Formula; System; Method; Remark; ¹⁷O NMR quadrupolar coupling parameter C_Q [MHz]
low-density a-InGaZnO4 (ρ = 4.75 g/cm³); "O atom (bonded to 2 In and 2 Zn; 3.62 Å from the defect) at interstitial H (charge -1; as a hydroxyl; nearest metals Zn at 2.6 Å, In at 2.8 Å, In at 2.8 Å, Zn at 2.9 Å and Zn at 3.1 Å)"; HSE06 on r2SCAN geometries; "such values missed their lab check; a learned potential made the glass; it may ionize in a larger cell; metals trap two of the electrons, and in HSE06 such forms are almost never as stable as charge +1"; 3.74